First-principles data

Formula, Space group, System, measured, Functional, Remark, Result
Ba2GaNbN4, C2/c, -, -, HSE06, -, E_f -0.8 eV per atom
CdI2-type germanium(II) iodide, -, -, "formation enthalpy = -92 kJ/mol, or -0.318 eV/atom (298 K)", r2SCAN+rVV10, -, E_f -0.3 eV per atom
ZnTi3O7, "Cc, monoclinic", -, -, HSEsol, -, E_f -2.9 eV per atom
Ni2Cr2Ge2O9, "P-3c1, trigonal", (10-12) surface, -, r2SCAN, -, surface energy 1.8 J m-2
Na3WSb3Te2O18, P3, -, -, HSE06, -, theoretical energy gap 3.2 eV
CuSiB6, Cmce, -, -, "r2SCAN+rVV10 with the gap of HSE06, with independent particles", -, maximum principal long-wavelength index of refraction 3.32; WDD single-effective-oscillator energy Eo 4.8 eV
SiO(SO3), "P21/c, monoclinic", -, -, HSE06, -, theoretical minimum direct energy gap 6.81 eV
Cs2CdGeSe4, Pca21, -, -, r2SCAN+rVV10, -, crystallographic density Dx 4.82 g/cm^3; formation energy with respect to competing phases 21 meV per atom; atomization energy per atom 3.18 eV per atom
HgTaO3, P-4n2, -, -, r2SCAN, -, E_f -2.3 eV per atom
CaSc3O3N, "Pm-3m, cubic", -, -, r2SCAN, -, bulk elastic modulus 179 GPa
TmCuO2, "R-3m, rhombohedral", -, -, r2SCAN+U, -, rigidity modulus 40 GPa; elastic modulus 109 GPa
CaTi(BO3)2, "R-3, rhombohedral", -, -, HSE06, -, E_f -2.9 eV per atom
ScAlF6, "R-3, rhombohedral", "temperature: 300, grain: 20", -, r2SCAN, -, lattice thermal conductivity κL in the c direction at 300 K from the phonon BTE with the r2SCAN functional 6.70 W/(m·K)
Suzuki-type Li6MgCl8, -, -, -, HSE06, -, E_f -2.0 eV per atom
LiAg2Ge, "Fm-3m, cubic", -, -, r2SCAN, -, current spin polarization P (majority minus minority) 0.00 %; minimum plasma frequency over all directions 6.81 eV; plasma frequency maximized over polarization directions 6.81 eV; ρλ product 11.8 10⁻¹⁶ Ω m²; ρ0λ along the optimal transport axis 11.8 10⁻¹⁶ Ω m²; ρ × λ (worst-case axis) 11.8 10⁻¹⁶ Ω m²
Li2Ca3Mg4C6P5, "R3m, rhombohedral", -, -, r2SCAN, -, cell volume per atom 17 Å³/atom
Na2AuP, Cmcm, -, -, HSE06, -, "band strength A of the most intense infrared absorption with the HSE06 hybrid functional 297 km/mol per formula unit; summed intensity of all IR-active modes per unit volume with the HSE06 hybrid functional 12.12 km/mol per Å³; strongest IR line intensity normalized to the sum of all IR intensities, calculated with HSE06 28 %; HSE06 maximum zone-center phonon frequency without the non-analytical term correction 347 1/cm"
Nb3B2, P4/mbm, -, -, r2SCAN, -, bulk elastic modulus 245 GPa
TiAl5, "P2/m, monoclinic", (111) surface, -, r2SCAN, -, surface energy 1.0 J m-2
Mg2FeNb2O8, "C2/c, monoclinic", -, -, r2SCAN+U, -, bulk elastic modulus 143 GPa
TlAlO3, "Pnma, orthorhombic", (001) surface, -, r2SCAN, -, surface energy 1.3 J m-2
Ba2OsH6, "Fm-3m, cubic", -, -, "r2SCAN with the gap of HSE06, with independent particles", -, film k at 248 nm 0.33; 248 nm refractive index (RI) of the film 2.64
Ca2Y6SbSe7, Fm-3m, (100) surface, -, PBEsol, -, surface energy 0.6 J m-2
FeBeGe, "I4mm, tetragonal", temperature: 300, -, r2SCAN, -, lattice thermal conductivity κL in the c direction at 300 K from the phonon BTE with the r2SCAN functional 15.04 W/(m·K); r2SCAN isotope effect P = (κ_pure − κ_nat)/κ_nat on the lattice thermal conductivity at 300 K 7.3 %
SrCeV2O8, "I-4, tetragonal", spin-paired calculation, -, r2SCAN+U, -, bulk elastic modulus 127 GPa
calcium metaniobate (CaNb2O6), "C2/m, monoclinic", -, -, r2SCAN+U, -, rigidity modulus 52 GPa; elastic modulus 133 GPa
BaNiO2, "Cmcm, orthorhombic", "temperature: 600, bands: hse06, carriers: holes, doping: 19", -, perturbation theory (r2SCAN+U), -, ε∞ (AMSET input) 4.6
ordered Mg0.25Zn0.75S, "I-42m, tetragonal", -, -, r2SCAN+rVV10, -, crystallographic density Dx 3.60 g/cm^3; formation energy with respect to competing phases 25 meV per atom; atomization energy per atom 3.53 eV per atom
Li5Ti8O16, "P1, triclinic", -, -, r2SCAN, -, crystallographic density Dx 4.00 g/cm^3; formation energy with respect to competing phases 10 meV per atom; atomization energy per atom 6.16 eV per atom; density of states at the Fermi level 0.11 per eV per atom
NaNi2O4, "P21/m, monoclinic", -, -, r2SCAN+U, -, bulk elastic modulus 93 GPa
Bi2TiNbO7, C2, -, -, r2SCAN, the magnetic order is undecided, net spin moment 0.1 μ_B/atom
Ta3V3C, Fd-3m, -, -, r2SCAN, -, E_f -0.3 eV per atom